Computed values

At the r²SCAN+rVV10 level, the reaction Si-N + HCl → Si-Cl + H-N of one molecule with one Si-N bond in amorphous Si2N2O (at one 1.72 Å bond picked for a low transition state, with the attacked Si bonded to 1 O and 3 N, and the leaving N to 3 Si at angles of 87° and 122° to the bond) (remark: this method missed its lab check on reaction energies; a learned potential made the glass; the attacked bond doesn't fully break) shows an energy of the product minus that of the free molecule plus the empty glass of 0.11 eV.

At the HSE06 on r²SCAN geometries level, an O atom (bonded to 3 In and 1 Ga; 3.44 Å from the defect) at an O vacancy (charge 0; the missing O was bonded to 1 In and 2 Zn; nearest metals Zn at 1.6 Å, In at 1.6 Å, Zn at 1.9 Å, Ga at 3.4 Å and Ga at 3.6 Å) in amorphous InGaZnO_x (In/Ga/Zn molar ratio 1/2/1) (remark: such values missed their lab check; a learned potential made the glass) shows a C_Q (e²qQ/h) of ¹⁷O of 2.16 MHz.

At the r²SCAN on HSE06 geometries level, Ca_{Al} in α-aluminum(III) oxide (charge 0, spin 1/2, about C1 symmetry, nucleus: O with 4 Al at 1.87 to 2.15 Å and 1 O at 2.12 Å, 2.12 Å from the atom with the most spin) shows a quadrupolar coupling constant χ of oxygen-17 of -6.73 MHz and a ∫(ρ↑ − ρ↓) dV over the atom's Voronoi cell of 0.411 electrons.

At the DFT (r2SCAN) level, cleavage along a (100) plane doped with Ta at Ti sites in titanium(III) nitride (TiN) (Fm3̄m, #225) (areal density of Ta 2.79 per nm² (1 every 4 planar primitive cells), neutral cell, cut across a 2.12 Å interlayer gap, mixed Ti/N termination on each face) (remark: not checked against measurements) shows a relaxed ΔW_sep per Ta atom (bulk-to-surface E_seg, negative if embrittling) of -0.22 eV, a relative shift of the relaxed separation work from the pure-crystal value of -3.3 % and a Griffith work of fracture after relaxation (both fracture surfaces together) of 2.86 J m⁻².

According to RPBE, In diffusion along the Σ5 (210)[001] symmetric tilt grain boundary in fcc Rh (remark: the same calculation in r2SCAN missed its lab check) has an activation energy for migration of the In–vacancy pair on Rh sites along [001] of 1.74 eV, an activation energy for migration of the In–vacancy pair on Rh sites along [12̄0] of 1.98 eV, an In interstitial(cy) migration barrier along [001] of 1.46 eV and an In interstitial(cy) migration barrier along [12̄0] of 1.97 eV.

At the collision-limit rate theory on ωB97M-V//ωB97X-D3(BJ) level, the protonolysis reaction HfH₂F₂(g) + H₂(g) → HfH₃F(g) + HF(g) (remark: this method missed its lab check on rates; no saddle was found, and the real rate may be far lower) shows a log10 of an upper limit on the rate constant (cm³ molecule⁻¹ s⁻¹) at 100 °C in the high-pressure limit of -40.7, a log10 of an upper limit on the rate constant (cm³ molecule⁻¹ s⁻¹) at 200 °C in the high-pressure limit of -33.8, a log10 of an upper limit on the rate constant (cm³ molecule⁻¹ s⁻¹) at 300 °C in the high-pressure limit of -29.4 and a log10 of an upper limit on the rate constant (cm³ molecule⁻¹ s⁻¹) at 400 °C in the high-pressure limit of -26.2.

According to detailed balance with unit sticking on rev-vdW-DF2, Ru(Me-amd)2(CO)2 adsorbed on Ru(0001) (Me-amd: N,N'-dimethylacetamidinate) (remark: this method missed its lab check on binding energies) has a log10(k_d/s⁻¹) for desorption at 200 °C of -25.3, a log10(k_d/s⁻¹) for desorption at 300 °C of -16.6 and a log10(k_d/s⁻¹) for desorption at 400 °C of -10.4.

At the DFT-PBEsol level, the band of the symmetric C-H stretch of CH3 bonded to N (6 modes per cell) at the reacting site before the step O-Mo(NMe2)3* → O-MoH(NMe2)2* + MeN=CH2 (earlier: Mo(NMe2)4 binds at O-H and loses NMe2 as HNMe2) on α-cristobalite SiO₂(101) slab bearing 4.9 single silanols (≡Si-OH) per square nanometer of surface (1.6 nm² per periodic cell) (remark: not checked against measurements) shows an IR band intensity per simulation cell (electric field along the surface normal) of 74 km/mol.